DFT results

amorphous SiO2 surface bearing 4.1 OH groups per nm², reaction [C4H11O2Si]* + Ru(tmm)(CO)3 → [C4H11O2Si]Ru(tmm)(CO)2* + CO (Ru(tmm)(CO)3 = tricarbonyl(trimethylenemethane)ruthenium) at a full inhibitor layer of butyltrihydroxysilane (bound by Si(nBu)(OH)3 + H* → SiC4H11O2* + H2O; 2.8 per nm²), slab cell with a surface area of 1.45 nm² by HSE06-D3(BJ)//r2SCAN+rVV10 (remark: not checked against measurements; one patch of a glass that a learned potential made; the slab has a lower form) → ΔE, separated reactants → adsorbed products 0.67 eV